DFT results

When interstitial Co in monoclinic HfO2 (space group P21/c) (net spin 2 μB at charge +3 and 1 μB at charge +2) is calculated with r²SCAN (remark: such energies were too low in their lab check), the vertical photoluminescence energy for electron capture at charge +3 is 3.23 eV.